GaAs [F$\bar{4}$3m, no. 216], Li interstitial at the Ga-core 90° Shockley partial dislocation, Burgers vector 1/6⟨112⟩, line along ⟨110⟩, glide plane (111), core structure: glide set, with the double-period reconstruction, one defect per 16.0 Å of line
functional: r2SCAN
d$_{NN}$(Li) at the dislocation core, q = +1: 2.63 Å
Löwdin atomic charge of Li at the dislocation core (defect charge state +1): 0.77 e
distance of the lowest-energy site from the dislocation core centre, charge state +1: 1.6 Å
excess Voronoi volume, in the undecorated dislocation core, of the lowest-energy site for defect charge +1: 2.9 %